Simulation summary

Task: estimate the harmonic transition-state theory on optB88-vdW//rev-vdW-DF2 result for the reaction O3* → O2* + O* on Cu(111) (remark: the same calculation in rev-vdW-DF2 missed its lab check on barriers; it probably has a faster way to split).
Answer: log10 of the forward rate constant in s⁻¹ (200 °C) 12.8, log10 of the forward rate constant in s⁻¹ (300 °C) 12.8, log10 of the forward rate constant in s⁻¹ (400 °C) 12.9, log10 of the backward rate constant in s⁻¹ (300 °C, per site at unit coverages) -1.4 and log10 of the reaction probability per collision from the gas (300 °C) 0.0